DFT results

| Crystal | Space group | Case | Theory | Remark | Result |
|---|---|---|---|---|---|
| gas-phase abstraction from Ta(CH3)3Cl2 by NH2 to form Ta(CH2)(CH3)2Cl2 and NH3 | - | - | ωB97X-D3(BJ) | - | reaction entropy at 298 K and 1 bar 14.5 J/(mol K); zero-point contribution to the reaction enthalpy 5.4 kJ/mol |
| amorphous In-Ga oxide (In:Ga = 1:1) | - | In atom (bonded to 6 O; 3.54 Å from the defect) at an O vacancy holding two H (charge +2; as one H on metal and a hydroxyl; the missing O was bonded to 2 In and 1 Ga; nearest metals Ga at 1.8 Å, In at 2.3 Å, In at 2.9 Å, In at 3.7 Å and Ga at 3.7 Å) | LAK on r2SCAN geometries | such values missed their lab check, which had only other elements; a learned potential made the glass | quadrupole coupling C_Q of ¹¹⁵In 174 MHz |
| ordered Hf0.5Zr0.5O2 | Pc | N–N complex (N_O–N_O), an ordered alloy, in its lowest form at each charge | DD-r2SCAN | the spin is unsure; a doubtful electronic state; not checked against measurements | lowest principal value of the elastic dipole (positive if it expands the crystal) (charge +2, Fermi level at the valence band top) 5.5 eV; middle principal value of the elastic dipole (positive if it expands the crystal) (charge +2, Fermi level at the valence band top) 8.8 eV; highest principal value of the elastic dipole (positive if it expands the crystal) (charge +2, Fermi level at the valence band top) 16.5 eV |
| the transition state of the gas-phase ligand exchange Rh(CH2CHCH2)(CO)2 + GeH4 → RhH(CO)2 + GeH3CH2CHCH2 | - | singlet path, step 1 of 2 | ωB97X-D3(BJ) | - | magnitude of the imaginary frequency 89 cm-1; Rh-Ge distance (additional bond between the two reactants) 2.59 Å; Rh-Ge Mayer bond order (additional bond between the two reactants) 0.48; total Hirshfeld charge on the first reactant's atoms 0.07 e |
| α-cristobalite SiO2(101) with 4.9 single silanols per nm² | - | C atom (in C7H17HfN2O2; bonded to 3 H and N; one of 2 alike) of the adsorbed product of the step O-Hf(NEtMe)3* + HCOOH → O-Hf(NEtMe)2(O2CH)* + HNEtMe (earlier: Hf(NEtMe)4 binds at O-H and loses NEtMe as HNEtMe), coverage 0.61 per nm² | HSE06 ΔSCF on r2SCAN+rVV10 geometries | its lab check passed, but had no case like this; the product may have lower forms | core-level C 1s binding energy (from the vacuum level of the adsorbate-free surface, calibrated to one measured line) 290.83 eV |
| product complex of the gas-phase abstraction TaH3Cp2 + Br → TaH2Cp2 + HBr | - | doublet | ωB97M-V//ωB97X-D3(BJ) | not checked against measurements; strong spin-orbit coupling is left out | enthalpy at 298 K relative to the separated reactants -130.2 kJ/mol |
| monoclinic HfO2 | P21/c | C on O's site next to Si on Hf's site, on the O site with 3 Hf neighbours at a mean 2.08 Å, net spin 1 μB at charge +3 and 0 μB at charge +2 | HSE | it has rearranged away from the named sites; such values missed their lab check | emission width at 0 K (electron capture at charge +3) 0.56 eV |
| uncovered Ir(111) surface | - | reaction O2 → O* + O* (dissociative adsorption), 1.02 nm² cell | r2SCAN+rVV10 | - | O-O distance at the transition state (a bond that the reaction breaks) 1.67 Å; lower bound on the transition state's imaginary frequency 468 cm-1 |
| second intermediate in the aqueous cleavage of the B-O bond of B(OH)2-OSi(OH)3 (a cluster model of borosilicate glass) by H3PO4 | - | 4 further explicit waters, etchant at 1 mol/L, associative path; at this point: adduct | ωB97M-V/SMD//B3LYP-D4 | - | B-O Wiberg bond order (bond to the leaving group) 0.54; intrinsic atomic orbital charge on the central B 0.90 e; intrinsic atomic orbital charge on the leaving O -0.78 e |
| cubic Y2O3 | - | Zr–vacancy complex (Zr_Y–V_Y), in its lowest form at each charge | HSE | not checked against measurements | change in formation energy at a hydrostatic volume change of -1.5% (charge -2, Fermi level at the valence band top) 42 meV; change in formation energy at a hydrostatic volume change of +1.5% (charge -2, Fermi level at the valence band top) -53 meV; change in formation energy at -2% biaxial strain in the (001) plane in the most favourable orientation (charge -2, Fermi level at the valence band top) -107 meV; change in formation energy at +2% biaxial strain in the (001) plane in the most favourable orientation (charge -2, Fermi level at the valence band top) -286 meV; change in formation energy at -1% strain under uniaxial stress along [110] in the most favourable orientation (charge -2, Fermi level at the valence band top) -59 meV; change in formation energy at +1% strain under uniaxial stress along [110] in the most favourable orientation (charge -2, Fermi level at the valence band top) -84 meV |
| wurtzite AlN | P63mc | Ge on Al's site next to a vacancy of N, charge +1, spin 1/2, about Cs symmetry, nucleus: N with 4 Al at 1.86 to 1.92 Å, 4.36 Å from the atom with the most spin, mean of 2 alike | r2SCAN on HSE06 geometries | - | quadrupole coupling eQVzz/h of ¹⁴N 0.40 MHz; net spin on the atom (in its Voronoi cell) 0.027 electrons |
| aqueous cleavage of the Si-H bond of Si(OSiH3)3-H (a cluster model of silicon's native oxide) by water (helped by ethylenediamine) | - | 3 further explicit waters, etchant at 1 mol/L, associative path | ωB97M-V/SMD//B3LYP-D4 | this method missed its lab check | gas-phase electronic part of the Gibbs energy barrier at 25 °C -9.8 kJ/mol; continuum solvation part of the Gibbs energy barrier at 25 °C 15.6 kJ/mol; zero-point part of the Gibbs energy barrier at 25 °C -4.3 kJ/mol; thermal enthalpy part of the Gibbs energy barrier at 25 °C -2.1 kJ/mol |